crystal & space group & case & functional & result \\
\hline
IGZO & P2/m & nitrogen–silicon complex (N_{O}–Si_{Ga}), row-type Ga/Zn arrangement, net charge: 0, defect symmetry: C1 & RPBE at r2SCAN's lattice & interatomic distance d_Si–O from the defect Si, averaged over 3 adjacent O atoms 1.681 angstrom; d(N–Si) at the defect 1.703 angstrom \\
monoclinic hafnium oxide & P21/c & lutetium–silicon complex (Lu_{Hf}–Si_{Hf}), C1 geometry, q = -1 & RPBE at r2SCAN's lattice & interatomic distance d_Si–O from the defect Si, averaged over 3 adjacent O atoms 1.673 angstrom \\
theta-alumina & - & hafnium–silicon complex (Hf_{Al}–Si_{Al}), defect charge 0, Cs point symmetry & PBEsol at r2SCAN's lattice & interatomic distance d_Si–O from the defect Si, averaged over 3 adjacent O atoms 1.728 angstrom \\